Calculated properties

Calculations on vanadium selenide (VSe) (space group P63/mmc) with WC (remark: not the ground state) yield a magnetic moment of 1.3 Bohr magnetons per atom.
Calculations on the Fe-Al compound Fe7Al2 (space group P-3m1) (+2.4% biaxial strain in the (0001) plane) with GGA-PBEsol yield a magnetic moment of 1.6 Bohr magnetons per atom.